Simulation summary

compound	case	method	remark	ΔH_298 with respect to the isolated reactants [kJ mol⁻¹]
intermediate in the gas-phase exchange of ligands between AlCl₃ and Al(CH₃)₃ to give Al(CH₃)Cl₂ and Al(CH₃)₂Cl	singlet, with both the old and the new bonds	r²SCAN-D4//ωB97X-D3(BJ)	not checked against measurements	-129.9